Calculations on wurtzite CuH ((0001) in-plane biaxial strain of +2.4%, no out-of-plane cell relaxation) with LDA yield a conduction-band effective mass of 0.16 mₑ. Calculations on NaLuTe2 [P3m1] (P3m1 configuration, 38% heteroatomic pairs) with mTASK yield a theoretical electronic band gap of 0.00 eV. With HSE06, we obtain for CaO2 [I4/mmm] (at 12 GPa) a theoretical direct band gap of 4.776 eV. Calculations on WPdSi [Pnma] (on the lattice of TiPdSi) with AM05 yield a theoretical electronic band gap of 0.00 eV. With PBEsol, we obtain for RhCo5Ni4 [P3m1] ((0001)-plane biaxial strain: -1.5%) an average volume per atom of 10.6 Å^3/atom. With SevenNet-l3i5 (machine-learned potential), we obtain for TaPtNi2 [P4/mmm] a formation energy per atom of -0.45 eV/atom. With EAM (force field), we obtain for Fe2AuNi4 [Imm2] (remark: without LO-TO splitting) a highest Γ-point phonon frequency of 282 1/cm. Calculations on RhCu5 [C2/m] with LAK (remark: doubtful: it includes the strain energy of another functional's geometry) yield a formation energy per atom of 0.02 eV/atom. Calculations on FeSO4 [C2/c] (on the lattice of CuSO4) with HSE06 yield a theoretical electronic band gap of 3.95 eV. With PET-OMAD-S (machine-learned potential), we obtain for KHgTlCl6 [P312] a G_VRH of 3.09 GPa, an E_Hill of 8.64 GPa, a stiffness matrix element C11 of 29.59 GPa, a stiffness matrix element C12 of 20.47 GPa, a stiffness matrix element C13 of 10.34 GPa and a stiffness matrix element C33 of 11.51 GPa. With PET-MAD-S 1.6 (machine-learned potential), we obtain for NaAuS [P6_3/mmc] (remark: without LO-TO splitting) a highest Γ-point phonon frequency of 177 1/cm. With r²SCAN, we obtain for Lu4NO3 [Pm-3m] (using the Sc4NO3 cell parameters) a mean distance to the closest neighbouring atom of 2.227 Å and an average nearest-neighbor distance at the 6-coordinate Lu site of 2.227 Å.